Calculated properties

Crystal	Space group	System	Functional	Remark	CBM depth below vacuum [eV]
Y2Si9B36C(20-1) surface	Cm	a half-occupied layer of Y termination above Si3B3C, from the bulk band edges	DFT-HSE06	-	3.4
Sr3Si2As4(001) surface	C2/c	Si termination above As, from the bulk band edges	DFT-HSE06	-	2.9
CuPS3(101) surface	P42/mnm	S termination above Cu, from the bulk band edges	DFT-HSE06	-	3.8
YAgSn2S4(100) surface	P2/m	a half-occupied layer of YSn termination above 2 S, from the bulk band edges	DFT-r2SCAN	-	3.4
Fe10O11(101) surface	P-1	O termination above Fe, from the bulk band edges	r2SCAN+U	-	3.5
LaSiO3F(10-12) surface	P-62c	F termination above SiO2, from the bulk band edges	DFT-HSE06	-	0.8
ordered W0.5Mo0.5O3(100) surface	Amm2	a half-occupied layer of O termination above WO2, from the bulk band edges	DFT-r2SCAN	-	6.2
ordered Sc0.125Ga0.875N(001) surface	Cm	Ga2N2 termination above Ga2N2 and ScGaN2, from the bulk band edges	DFT-HSE06	-	3.0
Y3CuGeS7	P63	(10-10) surface, ending in S over S and Y, from the bulk band edges	DFT-HSE06	-	3.4
Cu2In2Se3S(001) surface	C2	Se termination above In, from the bulk band edges	DFT-r2SCAN	-	5.0
TlSmSe2(10-14) surface	R-3m	Se termination above TlSm, from the bulk band edges	DFT-HSE06	4f levels left out	2.6
Sr2ScGaTe5	Cmc21	(100) surface, ending in Sr2ScGaTe5 over Sr2ScGaTe5, from the bulk band edges	r2SCAN+rVV10	-	3.9
C8H16CoO12	P-1	(001) surface, ending in H over H and O, from the bulk band edges	r2SCAN+U+rVV10	-	2.6
C10H10Cl4MnN2(110) surface	C2/c	HCl termination above Mn, from the bulk band edges	DFT-HSE06	-	5.0
K3OCl	Pnma	(010) surface, ending in KCl over K, from the bulk band edges	r2SCAN+rVV10	-	1.0
Ag2VO(P2O7)	P21/c	(010) surface, ending in O over Ag, from the bulk band edges	r2SCAN+U	-	4.2